Calculated properties

| compound | space group | case | method | remark | work function [eV] | observed |
|---|---|---|---|---|---|---|
| Ti3Co2Al (110) | P4/mmm | 6.0 Å film | PBEsol | - | 4.18 | - |
| WAgCu | - | (100) film, about 11 Å thick | BEEF-vdW | - | 4.60 | - |
| LaN2 (010) | C2/c | 4.1 Å film | r²SCAN | - | 2.24 | - |
| V5Si3 | I4/mcm | (101) surface, 10.4 Å film | HSE06 | - | 4.28 | - |
| Ti4VGe3 (101) | I4/mcm | 11.1 Å film | r²SCAN | - | 3.85 | - |
| IrCuB | Fdd2 | (010) surface, 9.9 Å film | r²SCAN+SOC | - | 5.28 | - |
| Sc3BC3 (110) | P4/mmm | 7.0 Å film | LDA | - | 4.09 | - |
| Co2Hf3Ge4 (010) | C2/m | 7.9 Å film | LDA | doubtful | 4.50 | - |
| MgSc2Se (11-20) | R-3m | 9.0 Å film | HSE06 | - | 3.17 | - |
| Hf2TaNi | P4/mmm | (110) surface, 8.8 Å film | HSE06 | - | 4.30 | - |
| La6GaSn2 | - | (10-10) film, about 7 Å thick (on the ordered crystal's own axes) | r²SCAN | - | 2.64 | - |
| Pd8Al2Sb | C2/m | (100) surface, 13.2 Å film | r²SCAN | - | 4.50 | - |
| RhSnTe | P21/c | (010) surface, 9.9 Å film | r²SCAN+rVV10 | - | 4.82 | - |
| Sr2MgZn (110) | P4/mmm | 8.2 Å film | LDA | - | 2.86 | - |
| MnFe3Co (100) | Imm2 | 4.8 Å film | HSE06 | doubtful: the cells may differ in a second way, such as a distortion that only some of them made, so their differences needn't come from the stated change | 3.92 | - |
| Pd4CuAl3 | P4/mmm | (110) surface, 6.4 Å film | HSE06 | - | 4.80 | - |
| Cr | Pm-3n | (111) surface, 6.8 Å film | optB86b-vdW | - | 4.24 | Cr (Im-3m): work function 4.6 eV (average value) |
| PuAl4 (100) | Imma | 4.4 Å film | r²SCAN+SOC | not the ground state | 3.67 | - |
| In4Sn5 | C2/m | (010) surface, 9.6 Å film | r²SCAN+SOC | - | 4.09 | - |
| Y5Te (110) | P4/mmm | 8.0 Å film | LDA | - | 2.61 | - |
| Au2Al | Fm-3m | (110) surface, 12.7 Å film | HSE03 | - | 4.67 | - |
| PtAg3 | - | (010) film, about 8 Å thick ({110} on the underlying cubic axes), with Au for the outermost Ag | LDA | - | 5.38 | - |
| Nb8Mn (100) | I4/mmm | 19.3 Å film | PBEsol | - | 3.84 | - |
| Au3SbBi2 | - | (100) film, about 14 Å thick ({11-20} on the underlying hexagonal axes) | HISS | doubtful: this k-mesh is coarse for a metal | 4.42 | - |
| VCr2 (001) | I4/mmm | 17.2 Å film | PBEsol | - | 3.77 | - |
| Pd7Ni5 | C2/m | (100) surface, 16.3 Å film | r²SCAN | - | 4.78 | - |
| Pd2Au5Ag2 | - | (001) film, about 8 Å thick (on the ordered crystal's own axes), with Zn for the outermost Au | rev-vdW-DF2 | - | 4.36 | - |
| AgCu2AuSn2 (010) | Cmcm | 12.6 Å film | HSE06 | doubtful | 4.37 | - |
| Ti2Si (10-10) | P6_3/mmc | 15.2 Å film | LDA | - | 4.10 | - |
| Mo2Sb3 | C2/m | (100) surface, 5.9 Å film | r²SCAN | - | 5.03 | - |
| Zr2O | P-3m1 | (11-20) surface, 8.2 Å film | MS-PBEl | - | 2.79 | - |
| KPtF6 (11-20) | R-3 | 11.2 Å film | LDA | - | 8.29 | - |